Calculated properties

compound & symmetry & method & formation energy [eV/atom] \\
\hline
SrPd5Si & No. 123 & r²SCAN & -0.54 \\
CaY12Zr2MoO24 & P-1 & r²SCAN & -3.63 \\